First-principles data

PBEsol predicts that an eta-Sn₄Au(110) slab [Ccce, No. 68] (8.6 Å film) has an E_surf of 0.53 J/m^2.

PBEsol gives Si substituting for Ga in GaAlPAs [R3m] (1 in 7) (remark: doubtful) a net magnetic moment of the simulation cell (spin only) of 0.321 μB and a largest atomic spin magnetic moment of 0.009 μB.

GW (G₀W₀@PBE) predicts that AlGa₃P₂As₂ [Pm, No. 6] has a calculated bandgap energy of 1.92 eV.

revPBE predicts that Ga2AlInO6 [R3] (remark: doubtful: it includes the strain energy of another functional's geometry) has a ΔH_mix relative to GaAlO₃ (R3̄) and GaInO₃ (R3̄) of 28.91 meV atom⁻¹.

r2SCAN+rVV10 gives CsRbNi2Cl6 [P-6m2] a magnetic moment per atom of 0.40 μB/atom.

r2SCAN gives an Al-for-Si substitution (next to 4 Hf and 4 Si) in HfSi₂ [C2/c, No. 15] (1 in 20) a unit-cell edge length a of 3.670 angstrom, a unit-cell parameter b of 14.58 angstrom, a cell length c of 3.642 angstrom, an avg. dopant–NN distance (8 neighbors) of 2.717 angstrom and a change in cell volume per atom of 0.405 %.

LAK gives a TiO₂(001) slab [Pnma, No. 62] (9.1 Å film) an E_vac − E_CBM of 3.90 eV. Measurements on TiO2 (phase not stated) find an electron affinity of 4.1 eV (from conduction band minimum versus vacuum).

PBEsol predicts that a 2D form of NbTaS₄ has a WF of 6.05 eV.

PBE+rVV10L predicts that an Al₅Ga(100) slab [C2/m, No. 12] (18.1 Å film) (remark: doubtful: it includes the strain energy of another functional's geometry) has an E_surf of 1.11 J/m^2.

PBEsol gives a MoWN(110) slab [I4₁md, No. 109] (4.5 Å film) an E_surf of 3.08 J/m^2.

MACE-MPA-0+D3(BJ) (machine-learned potential) gives ZnMnPCl [R3m, No. 160] (remark: not the ground state) a G_VRH of 15.79 GPa, a Young's modulus E in the Hill approximation of 40.53 GPa, an elastic stiffness constant C11 of 82.58 GPa, an elastic stiffness constant C12 of 44.09 GPa, an elastic stiffness constant C13 of 0.25 GPa and an elastic stiffness constant C33 of 51.53 GPa.

PBEsol gives TiHfSr₂O₆ [P4/mbm, No. 127] an enthalpy of formation of -3.39 eV atom⁻¹.